Fe$_4$Co$_3$Pt (I4/mmm)
functional: PBEsol
magnetic moment: 2.04 Bohr magnetons per atom

Mo$_3$MnIr$_4$ (Cmmm), at the lattice parameters of V$_3$MnIr$_4$
functional: optPBE-vdW
magnetic moment: 0.24 Bohr magnetons per atom

Cs$_2$NaMnH$_6$ (P$\bar{3}$m1), ε$_{biax}$ = -1.5% in the (0001) plane
functional: PBEsol
magnetic moment: 0.20 Bohr magnetons per atom

perovskite thallium manganese fluoride, uniaxial [001] strain of +2%
functional: B3PW91
magnetic moment: 0.00 Bohr magnetons per atom

Fe$_2$WCSn (P4/mmm), biaxially strained by +2% in the (001) plane, cell otherwise fixed
functional: LDA
magnetic moment: 0.65 Bohr magnetons per atom

PtNO$_2$F$_6$ (Cmmm), under an applied pressure of 6 GPa
functional: r2SCAN+D3(BJ)
magnetic moment: 0.10 Bohr magnetons per atom

FePt2Ni (P4/mmm), +1% uniaxial strain along [100]
functional: PBEsol
magnetic moment: 1.17 Bohr magnetons per atom

CrFe$_2$Rh (I$\bar{4}$m2)
functional: PBEsol
remark: doubtful
magnetic moment: 0.71 Bohr magnetons per atom

Sb$_4$MnSe$_8$ (R$\bar{3}$m), biaxially strained by +2.4% in the (0001) plane, cell otherwise fixed
functional: MS0
magnetic moment: 0.31 Bohr magnetons per atom

TlNiAlF$_6$ (P312)
functional: DD-RSH-CAM
magnetic moment: 0.22 Bohr magnetons per atom

MgV2O5 (Cmcm)
functional: r²SCAN
magnetic moment: 0.25 Bohr magnetons per atom

EuAuBi (P6$_3$/mmc)
functional: PBEsol+SOC
magnetic moment: 2.31 Bohr magnetons per atom

CsK$_2$MnO$_4$ (I$\bar{4}$2m)
functional: RS-DDH
magnetic moment: 0.25 Bohr magnetons per atom

Nb$_3$CrN$_4$ (R$\bar{3}$m)
functional: r²SCAN
remark: doubtful
magnetic moment: 0.32 Bohr magnetons per atom

KLaRu$_2$O$_6$ (P4/mmm)
functional: PBEsol
magnetic moment: 0.06 Bohr magnetons per atom

Cd$_4$MnSe$_4$Te (I$\bar{4}$)
functional: TM
magnetic moment: 0.50 Bohr magnetons per atom

Ag$_2$Cu$_2$O$_3$ (I4$_1$/amd), under an applied pressure of 9 GPa
functional: PBEsol
remark: doubtful
magnetic moment: 0.05 Bohr magnetons per atom

Fe$_3$PtNi$_4$ (C2/m), ε$_{biax}$ = -3% in the (010) plane
functional: r²SCAN
magnetic moment: 1.49 Bohr magnetons per atom

CrIr$_2$Ni$_9$ (P4/mmm)
functional: OFR2
magnetic moment: 0.21 Bohr magnetons per atom

L12 PtNi$_3$, uniaxial [110] strain of +1.5%
functional: PBEsol
magnetic moment: 0.62 Bohr magnetons per atom
expt.: unstrained PtNi3 (Cu3Au type (L1_2), ordered, Pm-3m): saturation moment per atom 0.38 μB (annealed, ordered; extrapolated to 0 K)

Ta$_4$RuCo$_7$ (P2/m), biaxially strained by +2.4% in the (001) plane, cell otherwise fixed
functional: PBEsol
magnetic moment: 0.27 Bohr magnetons per atom

W2VS5Te (P3m1)
functional: r2SCAN+D3(BJ)+SOC
magnetic moment: 0.10 Bohr magnetons per atom

NbCo$_2$ (P6$_3$/mmc), uniaxial [0001] strain of -0.5%
functional: AM05
magnetic moment: 0.26 Bohr magnetons per atom

Mn$_3$SnN (Cmcm)
functional: HISS
remark: doubtful: it relaxed to a cell whose proportions differ from the given one's by over 8%
magnetic moment: 2.60 Bohr magnetons per atom
expt.: Mn3SnN (perovskite, Pm-3m): saturation moment per atom 0.396 μB (ferromagnetic, per Mn atom)